Crystal & Case & Method & Remark & Result \\
\hline
GaN & B-In pair (B_{Ga}–In_{Ga}), charge +1, C1 symmetry, atom: the defect's B, with 3 N as neighbours & r²SCAN & - & highest single-atom vibrational wavenumber with all other atoms frozen 838 cm^-1; second-highest vibrational wavenumber from the single-atom partial Hessian (all other atoms frozen) 782 cm^-1; ν̃_E (softest axis, all other atoms fixed) 602 cm^-1 \\
a-Al₂O₃/SnO(001) heterostructure & O atom (bonded to 1 H at 0.98 Å and 2 Al at 1.78 to 1.94 Å; bonded to the added H; 1.1 Å into the amorphous Al2O3 from the interface) at a regular Sn-Al bond with added H (charge +1; 0.3 Å into the SnO from the interface) in a stack & PBEsol ΔSCF on HSE06+D3(BJ) geometries & atoms' shifts narrowly missed their lab check; one small model of the interface; the passivant doesn't stay bonded at the defect; the named bond stays whole, and another breaks; includes this model's interface dipole & O 1s core-level shift (CLS) from the mean binding energy inside the SnO in the absence of the defect 3.37 eV; initial-state contribution to the O 1s core-level shift relative to the mean line position inside defect-free SnO 1.72 eV; total O 1s BE shift minus its initial-state part (ref. mean line inside defect-free SnO) 1.65 eV \\
β-Si₃N₄(0001) slab terminated by 6.0 NH₂ and 6.0 NH per square nanometer of surface & N atom (in a molecule with no bond to the surface; bonded to C and Mo; one of 2 alike) of intact adsorbed Mo(NtBu)2(NMe2)2, 0.67 nm⁻² coverage & HSE06 ΔSCF on r²SCAN+rVV10 geometries & its lab check passed, but had no case like this & BE(N 1s) relative to E_vac of the surface prior to adsorption (single-line experimental calibration) 401.62 eV; binding energy offset of the nitrogen 1s photoemission peak from the substrate's own peak 1.18 eV \\
clean (1̄11)-oriented monoclinic HfO₂ surface & Pt atom (bonded to 8 C) of intact adsorbed Pt(MeCp)Me3, 0.76 nm⁻² coverage & r²SCAN+rVV10 & - & smallest bond length d(Pt–C) 2.05 Å; length of the longest platinum–carbon bond 2.34 Å; perpendicular height above the outermost heavy atom of the adsorbate-free substrate 2.9 Å \\
a-InZnO (In:Zn = 1:5) & O atom (bonded to 4 Zn; 3.88 Å from the defect) at interstitial H (charge +1; as a hydroxyl; nearest metals Zn at 2.3 Å, Zn at 2.3 Å, Zn at 2.6 Å, Zn at 2.6 Å and Zn at 2.7 Å) & r²SCAN & such values missed their lab check; a learned potential made the glass & ¹⁷O quadrupolar coupling constant C_Q -2.14 MHz; asymmetry η_Q of the quadrupole coupling tensor 0.86 \\
Si2H6 adsorbed on Si-terminated MnP-type RhSi(011) (axes b < a < c) precovered with 4.4 PF3 per nm² & 1.58 nm² cell & rev-vdW-DF2 & an adsorbed state may be short-lived & net Bader charge of the adsorbate 0.04 e; adsorption-induced work function change 0.00 eV; wavenumber of the stiffest harmonic adsorbate mode 2168 cm^-1 \\
monoclinic ZrO₂ & Ga-La pair (Ga_{Zr}–La_{Zr}), charge -1, spin 1/2, about C1 symmetry, nucleus: O with 1 O at 2.12 Å and 3 Zr at 2.14 to 2.18 Å, with the most spin & r²SCAN on HSE06 geometries & this charge is never the stable one & ¹⁷O NQCC -6.71 MHz; N↑ − N↓ in the atom's Voronoi cell 0.484 electrons \\
CH₃O/Ru(0001) precovered with hfac at a density of 1.3 nm⁻² & 1.59 nm² cell, hfac: hexafluoroacetylacetonate & RPBE//rev-vdW-DF2 & the same calculation in rev-vdW-DF2 missed its lab check on clean surfaces & E_form (ref. CH₄(g), H₂O(g), H₂(g)) 1.02 eV \\
gaseous NbMe2 & name: dimethylniobium & binary-encounter-Bethe (BEB) theory on G0W0 levels//ωB97X-D3(BJ) & not checked against measurements & ionization rate constant K_iz for Maxwellian electrons at T_e = 2 eV 1.4e-15 m³/s; ionization rate constant K_iz for Maxwellian electrons at T_e = 3 eV 7.3e-15 m³/s; ionization rate constant K_iz for Maxwellian electrons at T_e = 5 eV 3.3e-14 m³/s; ionization rate constant K_iz for Maxwellian electrons at T_e = 10 eV 1.3e-13 m³/s \\
a-InGaZnO₄ model prepared by cooling at 270 K/ps & In atom (bonded to 5 O; 2.77 Å from the defect) at an O vacancy with one H 4.0 Å away (charge +1; as H on metal; the missing O was bonded to 1 In and 2 Zn; the metals nearest to the vacant site are Zn at 1.8 Å, In at 2.2 Å, Zn at 2.3 Å, In at 2.8 Å and Ga at 3.1 Å) & HSE06 on r²SCAN geometries & such values missed their lab check, which had only other elements; a learned potential made the glass; includes a lasting rearrangement of the glass & ¹¹⁵In NMR quadrupolar coupling parameter C_Q 258 MHz \\
second transition state in the aqueous cleavage of the Si-O bond of Si(C2H5)(CH3)2-OSiH3 (a cluster model of a silylated oxide or low-k film) by HF2⁻ & 3 further explicit waters, etchant at 1 mol/L, associative path; at this point: Si-O breaks and H transfer & B3LYP-D4/C-PCM & - & r(Si–O_leaving) 2.292 Å; modulus of the imaginary frequency ω_i 121 cm^-1 \\
Si(100)-(2×1) with a monolayer of hydrogen (one H on every dimerized Si) & reaction Si-H* + SiH2(NMe2)2 → Si-SiH2(NMe2)* + HNMe2 (ligand exchange on a hydrogen-ended surface), 1.18 nm² supercell & r²SCAN+rVV10 & so low a frequency is only rough & imaginary wavenumber of the transition state (lower limit) 36 cm^-1 \\